Calculated properties

r²SCAN predicts that Sr<sub>4</sub>NaSb<sub>3</sub>O<sub>12</sub> in P2<sub>1</sub>/c, #14 has an electronic permittivity of 3.71, an ionic permittivity of 14.4, a refractive index of 1.92, a birefringence of 0.007, a reflectance below the gap of 0.100 and an electronic polarisability of 30.2 Å³ per formula unit.

r2SCAN and r2SCAN+rVV10 gives GeSi2As3 in C2/m an electronic permittivity of 10.4, an ionic permittivity of 0.73, a refractive index of 3.23, a birefringence of 0.471, a reflectance below the gap of 0.278 and an electronic polarisability of 25.2 Å³ per formula unit.

r²SCAN gives PrNaO<sub>2</sub> in I4<sub>1</sub>/amd, #141 an electronic permittivity of 3.68, an ionic permittivity of 14.4, a refractive index of 1.92, a birefringence of 0.014, a reflectance below the gap of 0.099 and an electronic polarisability of 7.17 Å³ per formula unit.

r2SCAN+U+rVV10 and HSE06 predicts that CsFeCl4 in Pnma has an electronic permittivity of 2.76, a refractive index of 1.66, a birefringence of 0.004, a reflectance below the gap of 0.062, an electronic polarisability of 16.7 Å³ per formula unit and a highest polar longitudinal frequency of 415 cm-1.

r2SCAN and r2SCAN+rVV10 predicts that lanthanum diselenide in P2<sub>1</sub>/c, #14 has an electronic permittivity of 11.2, an ionic permittivity of 16.3, a refractive index of 3.34, a birefringence of 0.934, a reflectance below the gap of 0.291 and an electronic polarisability of 14.4 Å³ per formula unit.

HSE gives C<sub>2</sub>H<sub>7</sub>CeO<sub>8</sub>S in P-1, #2 an electronic permittivity of 2.63, a refractive index of 1.62, a birefringence of 0.073, a reflectance below the gap of 0.056 and an electronic polarisability of 15.2 Å³ per formula unit.

r2SCAN and r2SCAN+rVV10 predicts that Sn2GeF8 in C2/m (remark: has imaginary modes) has an electronic permittivity of 2.74, a refractive index of 1.65, a birefringence of 0.047, a reflectance below the gap of 0.061, an electronic polarisability of 15.0 Å³ per formula unit and a highest polar longitudinal frequency of 647 cm-1.

r2SCAN+U and PBEsol+U predicts that monoclinic HfCoCa2O6 in P2_1/c, no. 14 has an electronic permittivity of 7.67, an ionic permittivity of 16.4, a refractive index of 2.77, a birefringence of 0.078, a reflectance below the gap of 0.220 and an electronic polarisability of 18.6 Å³ per formula unit.